Simulation summary

vacancy-compensated Sr-doped Pca2₁ ZrO$_2$, Sr on 3.12% of cation sites and vacancies on 1.56% of O sites, (001) thin film under +3% epitaxial strain, equal biaxial, one Zr$_{31}$SrO$_{63}$ SQS supercell, single-domain, Cartesian 1 along the longest lattice vector of the polar cell, 3 along +P with fluorite as the zero of polarization; GGA-PBEsol (remark: not checked against measurements); elastic stiffness C$_{11}$ 142 GPa; elastic stiffness C$_{22}$ 301 GPa; elastic stiffness C$_{33}$ 301 GPa; elastic stiffness C$_{23}$ 90 GPa; elastic stiffness C$_{13}$ 43 GPa; elastic stiffness C$_{12}$ 21 GPa
Zn/Ti co-substituted wurtzite AlN with cation-site fractions of 16.7% Zn and 16.7% Ti, (0001)-oriented film at -3% biaxial strain, single Al$_{32}$Zn$_8$Ti$_8$N$_{48}$ special quasirandom structure, monodomain; r²SCAN (remark: not checked against measurements); elastic stiffness C$_{11}$ 379 GPa; elastic stiffness C$_{12}$ 174 GPa; elastic stiffness C$_{13}$ 128 GPa; elastic stiffness C$_{33}$ 381 GPa; elastic stiffness C$_{44}$ 83 GPa
Zn/Sn co-substituted wurtzite GaN with cation-site fractions of 8.33% Zn and 8.33% Sn, 0 GPa, Ga$_{40}$Zn$_4$Sn$_4$N$_{48}$ quasirandom supercell, single configuration, one polar domain; GGA-PBEsol (remark: not checked against measurements); elastic stiffness C$_{11}$ 321 GPa; elastic stiffness C$_{12}$ 124 GPa; elastic stiffness C$_{13}$ 93 GPa; elastic stiffness C$_{33}$ 347 GPa; elastic stiffness C$_{44}$ 83 GPa
w-Zn$_{0.67}$Mg$_{0.33}$O:Be with Be at 8.33% of cation sites, 0 GPa, Zn$_{28}$Mg$_{16}$Be$_4$O$_{48}$ quasirandom supercell, single configuration, one polar domain; r²SCAN (remark: not checked against measurements); elastic stiffness C$_{11}$ 213 GPa; elastic stiffness C$_{12}$ 119 GPa; elastic stiffness C$_{13}$ 106 GPa; elastic stiffness C$_{33}$ 202 GPa; elastic stiffness C$_{44}$ 48 GPa
polar orthorhombic (Pca21) ZrO2 with Er on 6.25% of the cation sites and compensating vacancies on 1.56% of the O sites, (111) film at -2% biaxial strain, one quasi-random Zr30Er2O63 cell, single domain, axis 1 the long one and 3 along the polarization as counted from fluorite; GGA-PBEsol (remark: not checked against measurements); elastic stiffness C$_{11}$ 385 GPa; elastic stiffness C$_{22}$ 375 GPa; elastic stiffness C$_{33}$ 366 GPa; elastic stiffness C$_{23}$ 133 GPa; elastic stiffness C$_{13}$ 137 GPa; elastic stiffness C$_{12}$ 172 GPa
Y,F-codoped polar orthorhombic ZrO$_2$ (Pca2₁) with Y on 12.5% of cation sites and F on 6.25% of anion sites, mechanically free, single Zr$_{28}$Y$_4$O$_{60}$F$_4$ SQS, monodomain, long axis as 1, polarization as 3, sign of P taken from the fluorite reference; LDA (remark: not checked against measurements); elastic stiffness C$_{11}$ 379 GPa; elastic stiffness C$_{22}$ 374 GPa; elastic stiffness C$_{33}$ 364 GPa; elastic stiffness C$_{23}$ 134 GPa; elastic stiffness C$_{13}$ 128 GPa; elastic stiffness C$_{12}$ 158 GPa
Ca/Zr co-substituted wurtzite AlN with cation-site fractions of 16.7% Ca and 16.7% Zr, (0001)-oriented film at +3% biaxial strain, single Al$_{32}$Ca$_8$Zr$_8$N$_{48}$ special quasirandom structure, monodomain; r2SCAN+rVV10 (remark: not checked against measurements); elastic stiffness C$_{11}$ 242 GPa; elastic stiffness C$_{12}$ 112 GPa; elastic stiffness C$_{13}$ 106 GPa; elastic stiffness C$_{33}$ 171 GPa; elastic stiffness C$_{44}$ 97 GPa
polar orthorhombic (Pca21) ZrO2 with Ce on 6.25% of the cation sites, stress-free, one quasi-random Zr30Ce2O64 cell, single domain, axis 1 the long one and 3 along the polarization as counted from fluorite; GGA-PBEsol (remark: not checked against measurements); elastic stiffness C$_{11}$ 353 GPa; elastic stiffness C$_{22}$ 370 GPa; elastic stiffness C$_{33}$ 358 GPa; elastic stiffness C$_{23}$ 128 GPa; elastic stiffness C$_{13}$ 114 GPa; elastic stiffness C$_{12}$ 145 GPa
Pca21-phase HfO$_2$ doped with 12.5% Gd and 6.25% Ti (cation-site basis) and containing 3.12% compensating O vacancies (O-site basis), mechanically free, single Hf$_{26}$Gd$_4$Ti$_2$O$_{62}$ SQS, monodomain, long axis as 1, polarization as 3, sign of P taken from the fluorite reference; HSE06 (remark: not checked against measurements; the polar phase is strongly distorted); elastic stiffness C$_{11}$ 351 GPa; elastic stiffness C$_{22}$ 392 GPa; elastic stiffness C$_{33}$ 396 GPa; elastic stiffness C$_{23}$ 128 GPa; elastic stiffness C$_{13}$ 105 GPa; elastic stiffness C$_{12}$ 137 GPa
polar orthorhombic (Pca21) ZrO2 with Y on 12.5% of the cation sites and compensating vacancies on 3.12% of the O sites, stress-free, one quasi-random Zr28Y4O62 cell, single domain, axis 1 the long one and 3 along the polarization as counted from fluorite; GGA-PBEsol (remark: not checked against measurements; a more distorted form of the stress-free polar phase is lower); elastic stiffness C$_{11}$ 329 GPa; elastic stiffness C$_{22}$ 351 GPa; elastic stiffness C$_{33}$ 363 GPa; elastic stiffness C$_{23}$ 130 GPa; elastic stiffness C$_{13}$ 117 GPa; elastic stiffness C$_{12}$ 140 GPa
HfO$_2$ in the polar orthorhombic Pca2_1 structure with Al replacing 6.25% of the cations and O vacancies on 1.56% (compensating) and 3.12% (uncompensated) of the O sites, mechanically free, single Hf$_{30}$Al$_2$O$_{61}$ SQS, monodomain, long axis as 1, polarization as 3, sign of P taken from the fluorite reference; r²SCAN (remark: not checked against measurements); elastic stiffness C$_{11}$ 360 GPa; elastic stiffness C$_{22}$ 390 GPa; elastic stiffness C$_{33}$ 393 GPa; elastic stiffness C$_{23}$ 134 GPa; elastic stiffness C$_{13}$ 112 GPa; elastic stiffness C$_{12}$ 141 GPa
wurtzite ZnO with Ca on 25% of the cation sites, (0001) film at -1% biaxial strain, one quasi-random Zn36Ca12O48 cell, single domain; r2SCAN+rVV10 (remark: not checked against measurements); elastic stiffness C$_{11}$ 170 GPa; elastic stiffness C$_{12}$ 116 GPa; elastic stiffness C$_{13}$ 104 GPa; elastic stiffness C$_{33}$ 146 GPa; elastic stiffness C$_{44}$ 30 GPa